Within RPBE on r²SCAN geometries, La diffusion by exchange with a vacancy in Ni-Al compound Ni2Al3 (P-3m1) (Al-site species + V_Al pair, chemical-potential range cut off by elemental precipitation or spontaneous vacancies, stability against other compounds not imposed) (remark: the same calculation in r2SCAN missed its lab check; diffusion in real samples may be far faster) is found to have a diffusion activation energy at the equilibrium vacancy concentration under Ni-rich conditions of 1.51 eV and a diffusion activation energy at the equilibrium vacancy concentration under Al-rich conditions of 2.50 eV. Rh diffusion by exchange with a vacancy in IrO2 (iridium oxide) (P42/mnm) (Ir-site species + V_Ir pair, chemical-potential range cut off by elemental precipitation or spontaneous vacancies, stability against other compounds not imposed) was studied in RPBE on r²SCAN geometries (remark: the same calculation in r2SCAN missed its lab check; diffusion in real samples may be far faster), where its diffusion activation energy at the equilibrium vacancy concentration under Ir-rich conditions equals 6.10 eV and its diffusion activation energy at the equilibrium vacancy concentration under O-rich conditions equals 4.28 eV. Pt migration by the vacancy mechanism in Os (P63/mmc) (on Os's site, paired with a vacancy of Os) was studied in DFT-r2SCAN (remark: this method missed its lab check on differences between solutes), where its diffusion activation energy at the equilibrium vacancy concentration equals 6.09 eV and its activation energy of diffusion at a fixed vacancy concentration equals 2.82 eV. Within PBEsol on r²SCAN geometries, Be diffusion by exchange with a vacancy in RuSi (ruthenium silicide) (Pm-3m) (Si-site species + V_Si pair, chemical-potential range cut off by elemental precipitation or spontaneous vacancies, stability against other compounds not imposed) (remark: the same calculation in r2SCAN missed its lab check; may not be converged with the cell's size; diffusion in real samples may be far faster) is found to have a diffusion activation energy at the equilibrium vacancy concentration under Ru-rich conditions of 2.37 eV and a diffusion activation energy at the equilibrium vacancy concentration under Si-rich conditions of 3.29 eV. Mn diffusion by exchange with a vacancy in V2AlC (vanadium aluminum carbide) (P63/mmc) (substitutional on the Al site, paired with V_Al) was studied in DFT-r2SCAN (remark: this method missed its lab check; diffusion in real samples may be far faster), where its Q with thermal equilibrium vacancies (relative to bulk Al) equals 4.02 eV. Pt diffusion by exchange with a vacancy in Ta2N (tantalum nitride) (P-31m) (Ta-site species + V_Ta pair, chemical-potential range cut off by elemental precipitation or spontaneous vacancies, stability against other compounds not imposed) was studied in RPBE on r²SCAN geometries (remark: the same calculation in r2SCAN missed its lab check; diffusion in real samples may be far faster), where its diffusion activation energy at the equilibrium vacancy concentration under Ta-rich conditions equals 5.20 eV and its diffusion activation energy at the equilibrium vacancy concentration under N-rich conditions equals 4.03 eV. La migration by the vacancy mechanism in Ni3Si (Pm-3m) (on Ni's site, paired with a vacancy of Ni, rich limits set by the pure elements or spontaneous vacancies, ignoring other compounds) was studied in PBEsol on r²SCAN geometries (remark: the same calculation in r2SCAN missed its lab check; an upper bound; diffusion in real samples may be far faster), where its diffusion activation energy at the equilibrium vacancy concentration under Ni-rich conditions equals 1.94 eV and its diffusion activation energy at the equilibrium vacancy concentration under Si-rich conditions equals 1.24 eV. Within optB86b-vdW on r²SCAN geometries, Y diffusion by exchange with a vacancy in HfN (hafnium nitride) (Fm-3m) (Hf-site species + V_Hf pair, chemical-potential range cut off by elemental precipitation or spontaneous vacancies, stability against other compounds not imposed) (remark: the same calculation in r2SCAN missed its lab check; diffusion in real samples may be far faster) is found to have a diffusion activation energy at the equilibrium vacancy concentration under Hf-rich conditions of 6.34 eV and a diffusion activation energy at the equilibrium vacancy concentration under N-rich conditions of 4.68 eV. In migration by the vacancy mechanism in RuAl (Pm-3m) (on Al's site, paired with a vacancy of Al, rich limits set by the pure elements or spontaneous vacancies, ignoring other compounds) was studied in PBEsol on r²SCAN geometries (remark: the same calculation in r2SCAN missed its lab check; a structure wasn't relaxed in its final electronic state; an upper bound; the vacancy wasn't relaxed in its final electronic state; diffusion in real samples may be far faster), where its diffusion activation energy at the equilibrium vacancy concentration under Ru-rich conditions equals 5.58 eV and its diffusion activation energy at the equilibrium vacancy concentration under Al-rich conditions equals 6.83 eV. Ir diffusion by exchange with a vacancy in Nb2N (niobium nitride) (P-31m) (Nb-site species + V_Nb pair, chemical-potential range cut off by elemental precipitation or spontaneous vacancies, stability against other compounds not imposed) was studied in optB86b-vdW on r²SCAN geometries (remark: the same calculation in r2SCAN missed its lab check; diffusion in real samples may be far faster), where its diffusion activation energy at the equilibrium vacancy concentration under Nb-rich conditions equals 5.46 eV and its diffusion activation energy at the equilibrium vacancy concentration under N-rich conditions equals 3.88 eV. Within DFT-r2SCAN, Pt migration by the vacancy mechanism in Ta2AlC (P63/mmc) (on Al's site, paired with a vacancy of Al) (remark: this method missed its lab check; diffusion in real samples may be far faster) is found to have a Q with thermal equilibrium vacancies (relative to bulk Al) of 3.73 eV. Within RPBE on r²SCAN geometries, Ru migration by the vacancy mechanism in NbSi2 (P6222) (on Nb's site, paired with a vacancy of Nb, rich limits set by the pure elements or spontaneous vacancies, ignoring other compounds) (remark: the same calculation in r2SCAN missed its lab check; an upper bound; diffusion in real samples may be far faster) is found to have a diffusion activation energy at the equilibrium vacancy concentration under Nb-rich conditions of 8.12 eV and a diffusion activation energy at the equilibrium vacancy concentration under Si-rich conditions of 6.54 eV. Ga diffusion by exchange with a vacancy in V2N (vanadium nitride) (P-31m) (at a V lattice site with a paired V vacancy, rich limits bounded by the pure elements or by spontaneously forming vacancies, no competing compounds included) was studied in DFT-r2SCAN (remark: this method missed its lab check; diffusion in real samples may be far faster), where its diffusion activation energy at the equilibrium vacancy concentration under V-rich conditions equals 5.15 eV and its diffusion activation energy at the equilibrium vacancy concentration under N-rich conditions equals 3.51 eV. Vanadium diffusion by exchange with a vacancy in Ti2CN (I41/amd) (ordered compound, not a random alloy, X_Ti–V_Ti pair (X = migrating atom)) was studied in DFT-r2SCAN (remark: this method missed its lab check; diffusion in real samples may be far faster), where its Q with thermal equilibrium vacancies (relative to bulk Ti) equals 9.74 eV. Within RPBE on r²SCAN geometries, Os migration by the vacancy mechanism in NbAl3 (I4/mmm) (on Al's site, paired with a vacancy of Al, rich limits set by the pure elements or spontaneous vacancies, ignoring other compounds) (remark: the same calculation in r2SCAN missed its lab check; diffusion in real samples may be far faster) is found to have a diffusion activation energy at the equilibrium vacancy concentration under Nb-rich conditions of 2.65 eV and a diffusion activation energy at the equilibrium vacancy concentration under Al-rich conditions of 3.21 eV. Sb migration by the vacancy mechanism in TiC (Fm-3m) (on Ti's site, paired with a vacancy of Ti, rich limits set by the pure elements or spontaneous vacancies, ignoring other compounds) was studied in RPBE on r²SCAN geometries (remark: the same calculation in r2SCAN missed its lab check; a lower path may be missing; diffusion in real samples may be far faster), where its diffusion activation energy at the equilibrium vacancy concentration under Ti-rich conditions equals 7.36 eV and its diffusion activation energy at the equilibrium vacancy concentration under C-rich conditions equals 6.86 eV. Mg diffusion by exchange with a vacancy in Ti5Si3 (titanium silicide) (P63/mcm) (Ti-site species + V_Ti pair, chemical-potential range cut off by elemental precipitation or spontaneous vacancies, stability against other compounds not imposed) was studied in optB86b-vdW on r²SCAN geometries (remark: the same calculation in r2SCAN missed its lab check; a structure wasn't relaxed in its final electronic state; diffusion in real samples may be far faster), where its diffusion activation energy at the equilibrium vacancy concentration under Ti-rich conditions equals 5.42 eV and its diffusion activation energy at the equilibrium vacancy concentration under Si-rich conditions equals 4.18 eV. Within PBEsol on r²SCAN geometries, Y diffusion by exchange with a vacancy in ZrSi2 (zirconium silicide) (Cmcm) (on Zr's site, paired with a Zr vacancy, axes c < a < b, rich limits from the pure elements or spontaneous vacancy formation, competing phases ignored) (remark: the same calculation in r2SCAN missed its lab check; diffusion in real samples may be far faster) is found to have a diffusion activation energy at the equilibrium vacancy concentration under Zr-rich conditions of 8.84 eV and a diffusion activation energy at the equilibrium vacancy concentration under Si-rich conditions of 6.56 eV. La diffusion by exchange with a vacancy in Ru-Ti compound RuTi (Pm-3m) (Ti-site species + V_Ti pair, chemical-potential range cut off by elemental precipitation or spontaneous vacancies, stability against other compounds not imposed) was studied in PBEsol on r²SCAN geometries (remark: the same calculation in r2SCAN missed its lab check; an upper bound; diffusion in real samples may be far faster), where its diffusion activation energy at the equilibrium vacancy concentration under Ru-rich conditions equals 4.32 eV and its diffusion activation energy at the equilibrium vacancy concentration under Ti-rich conditions equals 5.83 eV. Be diffusion by exchange with a vacancy in CoSi2 (cobalt silicide) (Fm-3m) (Si-site species + V_Si pair, chemical-potential range cut off by elemental precipitation or spontaneous vacancies, stability against other compounds not imposed) was studied in RPBE on r²SCAN geometries (remark: the same calculation in r2SCAN missed its lab check; an upper bound; diffusion in real samples may be far faster), where its diffusion activation energy at the equilibrium vacancy concentration under Co-rich conditions equals 2.78 eV and its diffusion activation energy at the equilibrium vacancy concentration under Si-rich conditions equals 3.40 eV. Within DFT-r2SCAN, Bi diffusion by exchange with a vacancy in Ti2AlC (titanium aluminum carbide) (P63/mmc) (substitutional on the Al site, paired with V_Al) (remark: this method missed its lab check; diffusion in real samples may be far faster) is found to have a Q with thermal equilibrium vacancies (relative to bulk Al) of 3.64 eV. Ga migration by the vacancy mechanism in VN (P-6m2) (on V's site, paired with a vacancy of V, rich limits set by the pure elements or spontaneous vacancies, ignoring other compounds) was studied in PBEsol on r²SCAN geometries (remark: the same calculation in r2SCAN missed its lab check; a structure wasn't relaxed in its final electronic state; diffusion in real samples may be far faster), where its diffusion activation energy at the equilibrium vacancy concentration under V-rich conditions equals 7.01 eV and its diffusion activation energy at the equilibrium vacancy concentration under N-rich conditions equals 4.25 eV. Sn diffusion by exchange with a vacancy in Ta2C (tantalum carbide) (P-3m1) (Ta-site species + V_Ta pair, chemical-potential range cut off by elemental precipitation or spontaneous vacancies, stability against other compounds not imposed) was studied in RPBE on r²SCAN geometries (remark: the same calculation in r2SCAN missed its lab check; diffusion in real samples may be far faster), where its diffusion activation energy at the equilibrium vacancy concentration under Ta-rich conditions equals 8.11 eV and its diffusion activation energy at the equilibrium vacancy concentration under C-rich conditions equals 7.11 eV. Re migration by the vacancy mechanism in Ru2Al3 (I4/mmm) (on Al's site, paired with a vacancy of Al, rich limits set by the pure elements or spontaneous vacancies, ignoring other compounds) was studied in DFT-r2SCAN (remark: this method missed its lab check; diffusion in real samples may be far faster), where its diffusion activation energy at the equilibrium vacancy concentration under Ru-rich conditions equals 2.91 eV and its diffusion activation energy at the equilibrium vacancy concentration under Al-rich conditions equals 4.19 eV. Within PBEsol on r²SCAN geometries, vanadium diffusion by exchange with a vacancy in RhSi (rhodium silicide) (Pnma) (substitutional on the Rh site, paired with a Rh vacancy, b < a < c setting, chemical potentials limited by the elemental phases or spontaneous vacancy formation, competing compounds neglected) (remark: the same calculation in r2SCAN missed its lab check; an upper bound; diffusion in real samples may be far faster) is found to have a diffusion activation energy at the equilibrium vacancy concentration under Rh-rich conditions of 5.62 eV and a diffusion activation energy at the equilibrium vacancy concentration under Si-rich conditions of 3.85 eV. Hf diffusion by exchange with a vacancy in TaC (tantalum carbide) (Fm-3m) (Ta-site species + V_Ta pair, chemical-potential range cut off by elemental precipitation or spontaneous vacancies, stability against other compounds not imposed) was studied in PBEsol on r²SCAN geometries (remark: the same calculation in r2SCAN missed its lab check; diffusion in real samples may be far faster), where its diffusion activation energy at the equilibrium vacancy concentration under Ta-rich conditions equals 8.99 eV and its diffusion activation energy at the equilibrium vacancy concentration under C-rich conditions equals 8.56 eV. Mo migration by the vacancy mechanism in OsAl (Pm-3m) (starting from Mo on Os's site and a vacancy of Os, whose lowest pair has Mo moved to Al's site, rich limits set by the pure elements or spontaneous vacancies, ignoring other compounds) was studied in optB86b-vdW on r²SCAN geometries (remark: the same calculation in r2SCAN missed its lab check; an upper bound; diffusion in real samples may be far faster), where its diffusion activation energy at the equilibrium vacancy concentration under Os-rich conditions equals 3.96 eV and its diffusion activation energy at the equilibrium vacancy concentration under Al-rich conditions equals 3.22 eV. Within PBEsol on r²SCAN geometries, Mo diffusion by exchange with a vacancy in Rh-Al compound RhAl (Pm-3m) (Rh-site species + V_Rh pair, chemical-potential range cut off by elemental precipitation or spontaneous vacancies, stability against other compounds not imposed) (remark: the same calculation in r2SCAN missed its lab check; diffusion in real samples may be far faster) is found to have a diffusion activation energy at the equilibrium vacancy concentration under Rh-rich conditions of 5.44 eV and a diffusion activation energy at the equilibrium vacancy concentration under Al-rich conditions of 3.51 eV.